Calculated properties

| compound | space group | system | method | remark | result |
|---|---|---|---|---|---|
| Cu3Sn | Pmmn | D0a structure, axes b < c < a, in shear on (010) along [100], other stresses relaxed | RPBE | the same calculation in r2SCAN missed its lab check | ideal shear strength τ_max (first peak of true stress vs. strain) 4.43 GPa |
| BAs | F-43m | in shear on (111) along [1-10], other stresses relaxed | DFT (PBEsol) | the same calculation in r2SCAN missed its lab check | ideal shear strength τ_max (first peak of true stress vs. strain) 20.1 GPa |
| AlTi2C | P63/mmc | MAX-phase structure, in shear on (10-10) along [-12-10], other stresses relaxed | DFT (PBEsol) | the same calculation in r2SCAN missed its lab check | ideal shear strength τ_max (first peak of true stress vs. strain) 18.6 GPa |
| GaSb | F-43m | in shear on (001) along [110], other stresses relaxed | HSE06 on r²SCAN geometries | the same calculation in r2SCAN missed its lab check | theoretical strength in shear τ_th (estimated at the strain of the r²SCAN stress peak) 8.79 GPa |
| equiatomic iron-cobalt | Pm-3m | in shear on (112) along [-1-11], other stresses relaxed | DFT (PBEsol) | this method missed its lab check | ideal shear strength τ_max (first peak of true stress vs. strain) 6.63 GPa; theoretical strength as a fraction of the shear modulus (τ_th/μ) 0.092 |